revPBE run on TaMo7N8 (space group P3m1) finished: density of states within about 0.4 eV of the Fermi level = 0.455 states/eV per atom
revPBE run on CrVTe3 (space group R-3) finished: density of states within about 0.4 eV of the Fermi level = 0.695 states/eV per atom, spin polarisation near the Fermi level = 81.93 %, largest spin moment on one atom = 2.988 μB
DFT (r2SCAN) run on WTaSi4 (space group C2/m), neutral Si vacancy (next to 5 Si, 2 Ta and 3 W), simulation box of 36 atoms finished: density of states within about 0.4 eV of the Fermi level = 0.305 states/eV per atom
DFT (r2SCAN) run on TiTaAl6 (space group P4/mmm) finished: density of states within about 0.4 eV of the Fermi level = 0.289 states/eV per atom